Within the mean of r²SCAN and BEEF-vdW, O* on strained Y(0001) (ε = +0.7%) is found to have a O adsorption energy at 1/4 ML of -6.39 eV and an energy of swapping the top two layers under oxygen of 0.00 eV/atom.
Within r²SCAN (VASP, free layers: 2, k points: 12, layers: 4), oxygen adsorbed on a single atomic layer of ruthenium over osmium on palladium (111) subjected to +4% strain is found to have a O adsorption energy at 1/4 ML of -3.37 eV, a O adsorption energy from 1/4 to 1/2 ML of -2.47 eV and a O adsorption energy from 1/2 to 1 ML of -2.21 eV.
O on 2 ML Ni/Co(0001) was studied in the mean of r²SCAN and BEEF-vdW, where its O adsorption energy at 1/4 ML equals -2.51 eV and its energy of swapping the top two layers under oxygen equals 0.00 eV/atom.
oxygen on a monolayer of Fe on Cu(111) was studied in the mean of r²SCAN and BEEF-vdW, where its O adsorption energy at 1/4 ML equals -3.27 eV, its O adsorption energy from 1/4 to 1/2 ML equals -2.41 eV, its O adsorption energy from 1/2 to 1 ML equals -1.58 eV, its upright O vibration at 1/4 ML equals 498 cm⁻¹ and its energy of swapping the top two layers under oxygen equals 0.72 eV/atom.
Within HSE06 (our DFT code, free layers: 3, k points: 12, layers: 7), O* on strained Tc(0001) (ε = -3%) is found to have a O adsorption energy at 1/4 ML of -3.55 eV and a change in work function at 1/4 ML of 0.36 eV.
O* on strained Pd(111) (ε = +1%) was studied in r²SCAN (VASP, k points: 12), where its O adsorption energy at 1/4 ML equals -1.57 eV and its upright O vibration at 1/4 ML equals 435 cm⁻¹.
atomic oxygen on a Ru monolayer on Os/Ru(0001) was studied in the mean of r²SCAN and BEEF-vdW, where its O adsorption energy at 1/4 ML equals -2.78 eV, its O adsorption energy from 1/4 to 1/2 ML equals -2.21 eV, its O adsorption energy from 1/2 to 1 ML equals -1.60 eV, its change in work function at 1/4 ML equals 0.24 eV, its upright O vibration at 1/4 ML equals 487 cm⁻¹ and its energy of swapping the top two layers under oxygen equals 0.17 eV/atom.
Within BEEF-vdW (Quantum ESPRESSO, free layers: 2, k points: 12, layers: 4), O/Cu/Ni/Cu(111) at -2% strain is found to have a O adsorption energy at 1/4 ML of -1.45 eV and a change in work function at 1/4 ML of 1.25 eV.
Within the mean of r²SCAN and BEEF-vdW, atomic oxygen on the W monolayer supported on Mo(110) at a strain of -3% is found to have a O adsorption energy at 1/4 ML of -3.93 eV and an energy of swapping the top two layers under oxygen of -0.12 eV/atom.
oxygen adsorbed on a single atomic layer of cobalt over copper on nickel (111) subjected to -2% strain was studied in HSE06 (our DFT code, free layers: 2, layers: 4), where its O adsorption energy at 1/4 ML equals -2.46 eV and its change in work function at 1/4 ML equals 0.46 eV.
O* on the Pt monolayer of Pt/Cu/Pd(111) was studied in RPA (VASP, free layers: 2, k points: 12, layers: 4), where its O adsorption energy at 1/4 ML equals -0.75 eV and its O adsorption energy from 1/4 to 1/2 ML equals -0.15 eV.
O on 2 ML Ir/Pt(111) was studied in the mean of r²SCAN and BEEF-vdW, where its O adsorption energy at 1/4 ML equals -1.80 eV and its energy of swapping the top two layers under oxygen equals 0.00 eV/atom.